First-principles data

Calculations on a substrate-free HfO2 film 6 cation layers thick, cut parallel to the (010) plane of the antipolar Pbca crystal (indexed on a 10.0 × 5.2 × 5.0 Å cell, with 2 H2O taken up on each face per 50 Å² cell) with r²SCAN+rVV10 (remark: not checked against measurements) yield an effective coordination number (ECN) in cation layer 1 from the surface, top and bottom averaged of 6.2, an effective coordination number (ECN) in cation layer 2 from the surface, top and bottom averaged of 6.8 and an effective coordination number (ECN) in cation layer 3 from the surface, top and bottom averaged of 6.9.
With r²SCAN+rVV10, we obtain for a vacuum-separated Hf0.5Zr0.5O2 (110) slab containing 8 cation layers and constructed from the monoclinic structure (space group P21/c) (Hf and Zr in alternate planes, with 4 H2O taken up on each face per 38 Å² cell) (remark: not checked against measurements; some molecules are loosely bound and turn easily; sensitive to the arrangement of H) a CN_eff (cation layer 1 from the higher-E_vac side) of 6.7, a CN_eff (cation layer 2 from the higher-E_vac side) of 6.8, a CN_eff (cation layer 3 from the higher-E_vac side) of 6.7, a CN_eff (cation layer 4 from the higher-E_vac side) of 6.8, a CN_eff (cation layer 5 from the higher-E_vac side) of 6.8 and a CN_eff (cation layer 6 from the higher-E_vac side) of 6.7.
With r²SCAN+rVV10, we obtain for a free-standing (112) slab of tetragonal (P42/nmc) ZrO2 with 8 cation layers (indexed on a 3.6 × 3.6 × 5.2 Å cell, with 3 HCl taken up on each face per 37 Å² cell) (remark: not checked against measurements; it may have no barrier to the lower form; only metastable) an effective coordination number (ECN) in cation layer 1 from the surface, top and bottom averaged of 6.3, an effective coordination number (ECN) in cation layer 2 from the surface, top and bottom averaged of 6.5, an effective coordination number (ECN) in cation layer 3 from the surface, top and bottom averaged of 6.1 and an effective coordination number (ECN) in cation layer 4 from the surface, top and bottom averaged of 6.4.